- TlVOF4 [P4, tetragonal]: r2SCAN meta-GGA cell volume per atom 16.6 Å^3/atom